formula  system  method  remark  result
amorphous ternary oxide containing gallium and zinc in a mole ratio of 1 to 1  O atom (bonded to 2 Ga and 1 Zn at 1.86 to 1.96 Å) (the higher in coupling of 2 such), sample 1, generated by quenching, no defect introduced  LAK on r²SCAN geometries  such values missed their lab check; a learned potential made the glass  quadrupole coupling C_Q of ¹⁷O 6.12 MHz
In₂O₃ with an amorphous structure  O atom (bonded to 4 In; 2.62 Å from the defect) at interstitial H (charge -1; as H on metal; nearest metals In at 1.9 Å, In at 2.0 Å, In at 2.8 Å, In at 2.8 Å and In at 3.1 Å)  HSE06 on r²SCAN geometries  such values missed their lab check; a learned potential made the glass; usually not the lowest form at this charge; includes a lasting rearrangement of the glass  quadrupole coupling C_Q of ¹⁷O -2.36 MHz
low-density a-InGaZnO₄ (ρ = 5.24 g/cm³)  O atom (bonded to 2 In, 1 Ga and 1 Zn at 1.88 to 2.29 Å), sample 2, generated by quenching, no defect introduced  HSE06 on r²SCAN geometries  such values missed their lab check; a learned potential made the glass; the sign means little, as η is near 1  quadrupole coupling C_Q of ¹⁷O -2.89 MHz
amorphous ternary oxide containing indium and zinc in a mole ratio of 1 to 2  O atom (bonded to 1 In and 3 Zn at 1.97 to 2.07 Å), sample 2, generated by quenching, no defect introduced  HSE06 on r²SCAN geometries  such values missed their lab check; a learned potential made the glass  quadrupole coupling C_Q of ¹⁷O -1.35 MHz
amorphous multicomponent oxide with In, Ga and Zn cations in a mole ratio of 1:3:2  O atom (bonded to 1 In, 1 Ga and 1 Zn at 1.80 to 2.11 Å), sample 4, generated by quenching, no defect introduced  HSE06 on r²SCAN geometries  such values missed their lab check; a learned potential made the glass  quadrupole coupling C_Q of ¹⁷O 5.28 MHz
amorphous multicomponent oxide with In, Ga and Zn cations in a mole ratio of 1:1:2  O atom (bonded to 2 In and 1 Zn; 3.76 Å from the defect) at interstitial H (charge +1; as a hydroxyl; nearest metals Ga at 2.3 Å, Zn at 2.4 Å, Ga at 2.7 Å, Zn at 2.9 Å and Ga at 3.6 Å)  LAK on r²SCAN geometries  such values missed their lab check; a learned potential made the glass  quadrupole coupling C_Q of ¹⁷O 3.35 MHz
amorphous multicomponent oxide with In, Ga and Zn cations in a mole ratio of 4:1:1  O atom (bonded to 2 In and 1 Ga; to 3 In and 1 Ga without the defect; 2.10 Å from the defect) at an O vacancy (charge 0; the missing O was bonded to 2 In, 1 Ga and 1 Zn; nearest metals Ga at 1.3 Å, In at 2.0 Å, In at 2.4 Å, Zn at 2.5 Å and In at 3.5 Å)  LAK on r²SCAN geometries  such values missed their lab check; a learned potential made the glass  quadrupole coupling C_Q of ¹⁷O 4.62 MHz
amorphous In-Ga-Zn oxide (In:Ga:Zn = 3:1:1)  O atom (bonded to 4 In at 2.09 to 2.36 Å), defect-free, quenched sample 4  LAK on r²SCAN geometries  such values missed their lab check; a learned potential made the glass  quadrupole coupling C_Q of ¹⁷O 2.62 MHz
amorphous multicomponent oxide with In, Ga and Zn cations in a mole ratio of 5:1:3  O atom (bonded to 2 In and 2 Zn; 3.24 Å from the defect) at an O vacancy (charge 0; the missing O was bonded to 2 In and 1 Zn; nearest metals In at 1.4 Å, In at 2.1 Å, Zn at 2.2 Å, In at 3.2 Å and Zn at 3.3 Å)  LAK on r²SCAN geometries  such values missed their lab check; a learned potential made the glass  quadrupole coupling C_Q of ¹⁷O 4.99 MHz
amorphous multicomponent oxide with In, Ga and Zn cations in a mole ratio of 4:2:3  O atom (bonded to 4 In at 2.20 to 2.40 Å), sample 3, generated by quenching, no defect introduced  HSE06 on r²SCAN geometries  such values missed their lab check; a learned potential made the glass  quadrupole coupling C_Q of ¹⁷O -2.64 MHz
amorphous ternary oxide containing gallium and zinc in a mole ratio of 1 to 5  O atom (bonded to 1 Ga and 2 Zn at 1.79 to 1.96 Å), sample 2, generated by quenching, no defect introduced  r²SCAN with semicore states  such values missed their lab check; a learned potential made the glass  quadrupole coupling C_Q of ¹⁷O -4.58 MHz
amorphous ternary oxide containing indium and gallium in a mole ratio of 3 to 1  O atom (bonded to 3 In and 1 Ga at 2.02 to 2.36 Å), sample 1, generated by quenching, no defect introduced  r2SCAN meta-GGA  such values missed their lab check; a learned potential made the glass  quadrupole coupling C_Q of ¹⁷O -2.52 MHz; field-gradient asymmetry η 0.03